Task: estimate the r²SCAN result for orthorhombic GaYSi (Cmcm).
Answer: B0 86 GPa

Task: estimate the r²SCAN result for NiPt2In6 (I4/mmm).
Answer: second-largest principal plasma energy ħω_p as a fraction of the largest 1, solar-weighted absorptance of a planar surface 27 %, visible light transmittance of a film 10 nm thick 38 %, −ε1/ε2 at 633 nm 0.79, reflectivity at 633 nm 63 % and ΔR between polarizations at 633 nm 1 points

Q: What does r²SCAN give for PbBi6S4 (R-3m)?
A: The B0 is 30 GPa.

Task: estimate the GGA-PBEsol result for rhombohedral ZrSc7O4 (R3m).
Answer: E_f -2.01 eV per atom